DFT results

compound & space group & case & functional & remark & result \\
\hline
CH2C(CH2)O* + O* -> CH2C(CH)O* + OH* on Ru (10-15) & - & - & r2SCAN+rVV10//rev-vdW-DF2 & the same calculation in rev-vdW-DF2 missed its lab check & ΔE‡ from the separately adsorbed reactants 1.78 eV \\
reaction Mo(CH2CHCH2)Cp(CO)2(g) → Mo(s) + CH2CCH2(g) + 5/2 C2H2(g) + 2 CO(g) + 1/2 H2(g) & - & - & CCSD(T) with measured sublimation enthalpies & - & ΔH_r at 298 K 7.03 eV \\
Si & Fd-3m, No. 227 & ordered alloy with germanium at a site fraction x = 1/32 on the silicon sublattice, neutral Si31Ge supercell, space group I-43m, (111)[11-2] shear, all other stress components relaxed & r²SCAN & - & shear stress based on instantaneous area at a shear strain γ of 35% 9.10 GPa; shear stress based on instantaneous area at a shear strain γ of 38.5% 9.33 GPa; shear stress based on instantaneous area at a shear strain γ of 42% 9.10 GPa \\
Ir(111) with adsorbed CH3NH2 & - & - & rev-vdW-DF2 & - & ZPE change on adsorption 0.1 eV; q_ads (Bader) 0.23 e; work function change upon adsorption at one adsorbate per 1.03 nm² -1.13 eV; upper end of the adsorbate's harmonic vibrational spectrum 3378 cm^-1 \\
the gas-phase dissociative electron attachment e⁻ + AlMe2(dmp) → AlMe(dmp) + CH3⁻ & - & dmp: 3-dimethylaminopropyl & B2GP-PLYP-D3(BJ)//ωB97X-D3(BJ) & not checked against measurements & thermochemical threshold E_th(0 K) 3.65 eV \\
Al3 Zr1 & Pm-3m, No. 221 & Al excess of 0.2 at.% & PBEsol + transition-state theory with r2SCAN vibrations & the same calculation in r2SCAN missed its lab check on diffusion in compounds; a lower path may exist & local Arrhenius slope −k_B ∂ln D/∂(1/T) at 300 °C for net-transport, non-tracer D of whole formula units 3.33 eV; log10 D of whole formula units (D in cm²/s, net transport, not tracer) at 100 °C -45.0; log10 D of whole formula units (D in cm²/s, net transport, not tracer) at 300 °C -29.4; log10 D of whole formula units (D in cm²/s, net transport, not tracer) at 400 °C -25.0 \\
single Cu adatom at a B step (with a triangular microfacet) of fcc Co(111) & - & - & RPBE & the same calculation in r2SCAN+rVV10 missed its lab check on barriers & upper-terrace surface diffusion activation energy, hop mechanism 0.054 eV; edge-diffusion activation barrier at the lower step edge (hop mechanism) 0.269 eV; downhill hopping barrier across the step, from the upper edge 0.492 eV; ESB for a descending hop (descent transition state relative to terrace transition state) 0.415 eV; step-down diffusion barrier via atomic exchange, relative to the upper-edge site 0.381 eV; Ehrlich–Schwöbel barrier via atomic exchange (saddle-point energy at the step minus that on the terrace) 0.304 eV \\
beta-Ga2O3 & C2/m, No. 12 & v_O-v_Ga associate, charge -1, on the Ga site with 4 O at 1.84 to 1.87 Å, the Ga site with 4 O at 1.84 to 1.87 Å, the O site with 3 Ga at 1.84 to 1.94 Å and the Ga site with 4 O at 1.84 to 1.87 Å, atom: O with 3 Ga at 1.89 to 1.94 Å, 2.0 Å from the defect & HSE06 ΔSCF on r2SCAN geometries & such values missed their lab check & ΔE_B(O 1s) relative to the same site in the perfect lattice -1.67 eV; ΔE_B(O 1s) relative to the perfect-crystal O site average -1.57 eV \\
amorphous In-Ga-Zn-O (In:Ga:Zn = 2:3:1) & - & Ga atom (bonded to 4 O; 3.94 Å from the defect) at interstitial H (charge +1; as a hydroxyl; nearest metals Ga at 2.4 Å, In at 2.4 Å, Zn at 2.5 Å, Ga at 2.6 Å and Ga at 2.9 Å) & LAK on r2SCAN geometries & such values missed their lab check; a learned potential made the glass & ⁷¹Ga quadrupolar coupling constant C_Q -14.3 MHz \\
an isolated pair of neutral Ga and Ba atoms & - & lowest electronic state found, head-on collision, by centre-of-mass energy & scalar-relativistic CCSD(T) & not checked against measurements & distance of closest approach at 1000 eV 0.660 Å; distance of closest approach at 3000 eV 0.4677 Å \\
reconstruction of the F-bearing fluorinated (-111) facet of m-HfO2, with 4.6 O removed per nm² and 2 F put in place of each & - & periodic surface cell, 1.31 nm² in area & r2SCAN+rVV10 & a rebuilt layer, which a real surface needn't reach & mean Bader charge per added fluorine atom bonded to 2 Hf -0.74 e; mean F-Hf bond length for added F bonded to 2 Hf 2.107 Å \\
Ni-atom loss from Ni(PF3)⁻ to give PF3⁻ in the gas phase & - & - & ωB97M-V//ωB97X-D3(BJ) & not checked against measurements; unsure, as CCSD(T) disagrees; the double hybrid and the other functionals disagree & D(0 K) 2.16 eV \\
cubic In2O3 & - & Ge_In-C_O associate, charge +3, C1 symmetry, local vibrational mode: the 3rd highest of 4 & r²SCAN & its lab check passed, but had no case like this & harmonic isotope shift ν(¹³C) − ν(¹²C) for substitution of the defect C atom -6.3 cm^-1 \\
pristine α-Al2O3(0001) & - & surface Al atom (bonded to 6 O; 0.7 Å below the adsorbate-free surface's top heavy atom) beside the adsorbed product of the step Hf(NEtMe)4 → Hf(NEtMe)3* + NEtMe*, surface coverage 0.73 nm⁻² & HSE06 ΔSCF on r2SCAN+rVV10 geometries & its lab check passed, but had no case like this; its calibration, in a metal, may not carry over; the product may have lower forms & Al 2p3/2 XPS binding energy referred to the vacuum level of the surface before adsorption and calibrated to a single measured peak 78.49 eV \\
HCl adsorbate on NiSi2(111), Si-terminated & - & - & detailed balance with unit sticking on r2SCAN+rVV10//rev-vdW-DF2 & the same calculation in rev-vdW-DF2 missed its lab check on binding energies & log10(k_des/s⁻¹) at 200 °C 12.0; log10(k_des/s⁻¹) at 300 °C 12.2; log10(k_des/s⁻¹) at 400 °C 12.4 \\
the gas-phase reaction MoO2Br2 + B(OH)(OSiH3)2 → MoO2(OB(OSiH3)2)Br + HBr & - & second reactant: a molecular model of boron's hydroxyl; surface modeled: silica & transition-state theory with Eckart tunneling on PBE0-D3(BJ)//ωB97X-D3(BJ) & not checked against measurements; another of the model's groups binds in the highest saddle, which may lie too low & log10 k_HPL at 100 °C (k in cm³/molecule/s) -23.2; log10 k_HPL at 200 °C (k in cm³/molecule/s) -21.7; log10 k_HPL at 300 °C (k in cm³/molecule/s) -20.7; log10 k_HPL at 400 °C (k in cm³/molecule/s) -20.0 \\
amorphous SiBCN with 8 at.% H (Si28B24N54C8H10 model) & - & one He atom, at one cell's bottleneck, in a ring of 3 Si, 4 B, 1 C and 6 N atoms, centred 1.46 Å from the nearest atom of the undisturbed glass, closest contact He to H 1.74 Å, at the transition state & r2SCAN+rVV10 & the glass is a bond-switching model & net charge on the He atom by Bader partitioning -0.03 e; largest atomic displacement u_max (glass atoms only) 0.30 Å; glass deformation energy E_def 0.07 eV \\
an O vacancy in a stack of amorphous SiO2 between TaN(001) electrodes with 4.0 more O per nm² & - & 3.9 Å from the electrode's outer plane at interface 1, in the amorphous SiO2, at a site bonded to 2 Si, 8.0×10¹³ per cm² & HSE06 & one site in one model; in the electrode's N vacancy, the O ends in a void beside the site; not checked against measurements & E_scav(O), this site → interstitial in the electrode interior (negative = exothermic) 4.52 eV; gettering energy of this site's O at pre-existing N vacancies in the electrode (negative = favorable) 4.19 eV \\
Rh(acac)3 adsorbed on Rh(111) precovered with 2.5 CH3 per nm² & - & 1.57 nm² cell, acac: acetylacetonate & rev-vdW-DF2 & the search may have missed a lower arrangement of the layer & q_ads (Bader) -0.78 e; Δφ on adsorption -0.72 eV; upper end of the adsorbate's harmonic vibrational spectrum 3111 cm^-1 \\
gas-phase reaction CoCp(CO)2 + Si(OH)4 → Co(OSi(OH)3)(CO)2 + CpH & - & second reactant: a molecular model of a silanol, in a model with no Si-H; surface modeled: silica & ωB97X-D3(BJ) & the new group bends back onto the metal, which a surface may not allow & length of the new cobalt–oxygen bond in the first reaction product 1.90 Å; Mayer bond order (MBO) of the newly formed Co–O bond in the first product 0.61; Hirshfeld partial charge on the Co atom of the first product 0.20 e \\
Al-for-S substitution in a freestanding 2H-phase MoS2 monolayer & - & - & r2SCAN+rVV10 & such values missed their lab check & (+1/0) CTL above the VBM 0.23 eV; (+1/0) CTL below the CBM 1.54 eV; ε(+1/0) vs. vacuum -5.93 eV; (0/-1) CTL above the VBM 1.35 eV; (0/-1) CTL below the CBM 0.42 eV; ε(0/-1) vs. vacuum -4.81 eV \\
rock-salt YSe & Fm-3m & r2SCAN structure & r2SCAN + SOC + Boltzmann transport with a constant mean free path & not checked against measurements; the lattice has imaginary phonons at 295 K in one or more functionals & transverse orbital magnetoresistance Δρ/ρ at Bλ = 100 T nm (averaged over three axes) 0.65 %; transverse orbital magnetoresistance Δρ/ρ at Bλ = 1000 T nm (averaged over three axes) 12 %; orbital Δρ/ρ (B ∥ I, three-axis average, Bℓ = 100 T nm) 0.28 %; orbital Δρ/ρ (B ∥ I, three-axis average, Bℓ = 1000 T nm) 2.5 % \\
an isolated pair of neutral Zr and Cs atoms & - & lowest electronic state found, relative to the separate atoms & scalar-relativistic CCSD(T) & not checked against measurements & interatomic potential at 0.8 Å 644.6 eV; interatomic potential at 0.9 Å 417.5 eV; interatomic potential at 1 Å 281.1 eV; interatomic potential at 1.1 Å 193.1 eV; interatomic potential at 1.2 Å 133.7 eV; interatomic potential at 1.3 Å 93.65 eV \\
Na-In co-doped wurtzite ZnO with 4.17% Na and 4.17% In on the cation sites & - & fully relaxed, single Zn44Na2In2O48 SQS & HSE06 & this method missed its lab check & calculated energy gap (counting any defect levels) 2.37 eV \\
gas-phase EI fragmentation InClBr2 + e⁻ → [InBr2]⁺ + Cl + 2e⁻ & - & - & r2SCAN-D4//ωB97X-D3(BJ) & not checked against measurements & thermochemical threshold E_th(0 K) 11.50 eV \\
gas-phase reaction Al(CH3CH(CH2)CH3)2F → Al(CH3CH(CH2)CH3)(CH3CHCH2)F + CH3 & - & - & RPBE//PBE0-D3(BJ) & not checked against measurements & Δ_rH(298 K) 275.3 kJ/mol \\
otherwise hydrogen-terminated Ge(001) 2x1 surface & - & reaction SiH3* → SiH* + H2(g) (elimination from an adsorbed fragment; the group's H leaves with one of its own H atoms) at the two atoms of one dimer (Ge-SiH3 and Ge-H), slab model with a 2.56 nm² lateral cell & transition-state theory on RPBE//r2SCAN+rVV10 & not checked against measurements & lg(k/s⁻¹) at 300 °C -4.5; lg(k/s⁻¹) at 400 °C -1.8; lg(k/s⁻¹) at 500 °C 0.2 \\
GaN (P63mc) with Si on 2.78% of the Ga sites (1.2×10²¹ cm⁻³) & - & periodic array of neutral dopants, at the undoped r2SCAN lattice, no spin-orbit coupling & r²SCAN & not checked against measurements & ε_F − ε_c for the undoped host with a jellium background at matched electron concentration 1.343 eV \\
a 2-atom Ru cluster on monolayer MoSe2 & - & lowest form found, unreacted with the surface & HSE06+D3(BJ)//r2SCAN+rVV10 & the same calculation in r2SCAN+rVV10 missed its lab check; rests on an intact structure that is metastable against reacting with the surface; the flat form isn't level & binding energy per atom relative to isolated adatoms (positive = bound) 0.17 eV; E_detach (one atom to an isolated adatom) 0.33 eV; cohesive energy per atom of the adsorbed cluster, including its bonding to the surface, vs. free atoms (positive = bound) 2.55 eV \\
beta-Si3N4 (0001) surface bearing 6.0 OH and 6.0 NH per nm² & - & etch step (*N)2(*NH)SiF + HF(g) + H2O(g) → (*N)(*NH)SiF2 + *NH + H2O(g) (HF breaking the Si-N back bond (to *N), with H2O as the proton's relay), periodic surface cell, 1.50 nm² in area & HSE06-D3(BJ)//r2SCAN+rVV10 & not checked against measurements; the surface is metastable, as it has a lower form & total co-adsorption energy of the two molecules in the initial state, negative for binding -1.09 eV; reaction energy from the separated reactants to the separated products 0.06 eV; E_rxn at the best site found, isolated reactants to isolated products -0.12 eV; reaction energy from the separated reactants to the adsorbed products, before desorption -0.43 eV \\
gas-phase reaction In(dmamp) → In + dmamp & - & dmamp: 1-dimethylamino-2-methyl-2-propoxo & PBE0-D3(BJ) & not checked against measurements; spin-orbit coupling is treated only roughly & enthalpy of bond dissociation at 298 K 344.4 kJ/mol; ΔS(298 K, 1 bar) for the reaction 140 J/(mol K) \\
free pair of neutral phosphorus and selenium atoms & - & lowest state found, referenced to the free atoms & scalar-relativistic LDA & not checked against measurements & interatomic potential at 1.8 Å -4.098 eV; interatomic potential at 2 Å -5.116 eV \\